* Zr₆Pb₂O (space group No. 128), neutral Zr vacancy (site 1 of 2), 36-atom supercell: BEEF-vdW density of states N(E) averaged over approximately EF ± 0.4 eV 0.813 states/eV per atom
* In₃Ga₂PAs₄ (space group No. 8), (010)-oriented surface, 6.2-Å-thick slab: DFT-HSE06 calculated Eg 1.00 eV
* K₂Mg₂Si₂O₇ (space group No. 162), (10-10)-oriented surface, 8.8-Å-thick slab: sX-LDA EA 0.87 eV
* Mg₂CdZnO₄ (space group No. 156): DFT-r2SCAN formation energy per atom -2.10 eV per atom
* Ga₅NPAs₃ (space group No. 44): DFT-PBEsol formation energy per atom -0.22 eV per atom
* BaSc2S3 (space group P-3m1): DFT (LDA) density of states N(E) averaged over approximately EF ± 0.2 eV 0.476 states/eV per atom
* Ru₂Co₃Ni₉Zn₂ (space group No. 42): DFT-PBEsol V/N 11.0 Å3/atom
* MgLa₂Sn₉ (space group No. 123), neutral Sn vacancy (site 3 of 4), 24-atom cell, μi = μi(pure element): DFT-r2SCAN (remark: doubtful) energy of formation 0.88 eV
* CoPt₄Pd (space group No. 123): DFT-PBEsol V/N 14.2 Å3/atom
* Sc4RuPd3 (space group P4/mmm), (110) surface, 11.3 Å film: DFT-r2SCAN surface energy σ 1.55 J/m²
* La₉In₃N₂ (space group No. 164), neutral C interstitial, 28-atom cell, μi = μi(pure element): optB88-vdW (remark: doubtful: it includes the strain energy of another functional's geometry) energy of formation -1.01 eV
* BaWO₄ (space group No. 15), substitutional vanadium on the W site, substitution level 1/4: DFT-r2SCAN lattice parameter along the a axis 7.937 Å, unit-cell parameter b 12.76 Å, lattice parameter c 5.609 Å, average bond length at the dopant site (4 nearest neighbors) 1.721 Å, relative change in volume per atom -0.639 %
* ScHfCu (space group No. 107), neutral interstitial Hf, 27-atom supercell: DFT-r2SCAN density of states N(E) averaged over approximately EF ± 0.4 eV 0.952 states/eV per atom
* BaMnS₂O₈ (space group No. 150), neutral Li interstitial, 36-atom supercell: rev-vdW-DF2+U (remark: doubtful: the moment doesn't fit the electron count, so bands are partly filled on this k-mesh) net spin magnetization integrated over the cell 14.67 Bohr magnetons, largest on-site spin moment 4.578 Bohr magnetons
* LaPd₅Al₂ (space group No. 139), (100)-oriented surface, 10.4-Å-thick slab: DFT-r2SCAN surface energy σ 1.43 J/m²
* K₃Cl₂I (space group No. 164): rVV10 electron effective mass 0.40 m₀
* wurtzite-stannite Cu₂HgSiS₄, substitutional Zn on the Hg site, substitution level 1/4: PET-OMat-S (machine-learned potential) substitution energy E_sub -1.23 eV
* linzhiite (FeSi₂), substitutional Mn on the Si site, substitution level 1/16: PBEsol+DMFT largest screened d-shell local moment in the paramagnetic phase 3.185 Bohr magnetons, max. instantaneous d moment 3.409 Bohr magnetons
* YSc4AlN6 (space group C2/m), (100) surface, 14.2 Å film: DFT-HSE06 valence band maximum below the vacuum level 3.54 eV
* La2RuAlO6 (space group R-3), (11-20) surface, 11.1 Å film: DFT-r2SCAN calculated Eg 0.36 eV
* SnCSi₈ (space group No. 8): DFT-PBEsol formation energy per atom 0.17 eV per atom
* K₂TeBr₄I₂ (space group No. 12): DFT-HSE06 formation energy per atom -1.05 eV per atom
* K4Ag2SbBi (space group Amm2): DFT-r2SCAN lattice parameter along the a axis 6.313 Å, unit-cell parameter b 10.57 Å, lattice parameter c 8.395 Å
* Co2Pt2Ni5 (space group C2/m): DFT-PBEsol formation energy per atom -0.04 eV per atom